- monoclinic MoCsP₂Se₇ (C2), double counting: following, kelvin: 600: PBEsol+DMFT at 600 K proportion of states on the magnetic ions at that gap's poorer edge 57 %
- rhombohedral Hf₃BN (R-3m): r2SCAN theoretical density 12.98 g/cm3, E_coh 7.14 eV/atom, density of states at the Fermi level 0.603 per eV per atom
- scheelite-type HfSiO4 (I41/a): HSE06 theoretical minimum direct band gap 6.89 eV
- monoclinic rubidium barium oxide Rb₂Ba₂O₃ (C2/m): HSE06 theoretical energy gap 2.05 eV
- monoclinic K₃HS (P2₁/m): r2SCAN electronic dielectric permittivity ε_el (r2SCAN meta-GGA) 2.88
- monoclinic CrAs₂O₇ (P2₁): r2SCAN magnetization M 0.20 μ_B/atom
- MgCdSe2 (P3m1): HSEsol magnetization M 0.00 μ_B/atom
- orthorhombic FePO₄ (Cmcm): r2SCAN magnetization M 0.00 μ_B/atom
- cubic lanthanum molybdenum oxide LaMo₄O₁₂ (Im-3m), ISPIN = 1: r2SCAN atomic volume 13.4 Å³/atom
- monoclinic BOF (Pc), ISPIN = 1: r2SCAN+rVV10 atomic volume 11.6 Å³/atom
- monoclinic SnTlSbSe₃ (C2/m): r2SCAN+rVV10 magnetization M 0.00 μ_B/atom
- orthorhombic AgTl₂AsS₄ (Fddd): HSE06 theoretical energy gap 2.15 eV
- BeFeF4 (I-4): PBE+U ε(0) 4.6
- monoclinic hafnium telluride Hf₂Te (C2/m): r2SCAN+rVV10 heat of formation -0.59 eV/atom
- orthorhombic strontium nickel cobalt oxide Sr₄NiCo₂O₉ (Imm2): r2SCAN atomic volume 12.5 Å³/atom
- rhombohedral NaOCN (R3m): PBE magnetization M 0.00 μ_B/atom
- monoclinic MnKHS (Cc): r2SCAN+rVV10 theoretical density 2.62 g/cm3, E_hull (compound itself excluded from the hull) 81 meV per atom, E_coh 3.24 eV/atom
- cubic LaIr intermetallic (Pm-3m): PBE atomic volume 23.3 Å³/atom
- tetragonal nickel chromium oxide Ni₂CrO₅ (I4₁/amd): r2SCAN+U largest altermagnetic band splitting 0.29 eV, mean altermagnetic band splitting 0.064 eV, energy of the lowest non-altermagnetic order relative to the lowest altermagnetic order 23.0 meV per magnetic atom
- orthorhombic V₂FeSbO₈ (Cmmm): r2SCAN+U heat of formation -2.08 eV/atom
- tetragonal GeP₂ (P-42₁m): LDA theoretical density 3.93 g/cm3
- tetragonal Mn₄Na₄P₃N (P4mm): r2SCAN atomic volume 17.7 Å³/atom
- tetragonal silver uranium fluoride AgUF₆ (P4₂/m): r2SCAN+U theoretical density 6.55 g/cm3, E_hull (compound itself excluded from the hull) -56 meV per atom
- monoclinic chromium titanium fluoride CrTiF₅ (C2/c), transition: Curie: r2SCAN fit to orders Curie–Weiss temperature Θ_CW from exchange parameters fitted to magnetic orderings 44 K; vs measured: Curie-Weiss temperature = -78 K (magnetic susceptibility)
- orthorhombic NaBH₄ (Ama2): r2SCAN magnetization M 0.00 μ_B/atom
- tetragonal cesium palladium bromide Cs₂PdBr₄ (I4/mmm), ISPIN = 1: r2SCAN+rVV10 theoretical density 4.03 g/cm3, E_coh 3.07 eV/atom
- Li2HfTeO6 (R3): r2SCANh heat of formation -2.33 eV/atom
- tetragonal SnF₂: HSE06 theoretical energy gap 4.17 eV
- rhombohedral cesium lanthanum sulfide CsLaS₂ (R-3m): r2SCAN theoretical density 4.24 g/cm3, E_hull (compound itself excluded from the hull) -143 meV per atom, E_coh 4.81 eV/atom
- AgTaCl6 (R-3): r2SCAN magnetization M 0.00 μ_B/atom
- rock-salt LuSe (Fm-3m): PBE theoretical density 9.41 g/cm3, E_hull (compound itself excluded from the hull) -14 meV per atom, E_coh 4.92 eV/atom, density of states at the Fermi level 0.50 per eV per atom
- monoclinic sodium nickel titanium oxide Na₂NiTiO₄ (P2/m): r2SCAN+U maximum local moment m_max 1.68 μB, magnetization 0.00 T, lowest energy among non-FM spin configurations, referenced to FM -4 meV per magnetic atom